At the r2SCAN+rVV10 level, NaHfCl₁₄ [P1] shows a net spin moment (with spin-orbit coupling) of 1.00 μB per formula unit.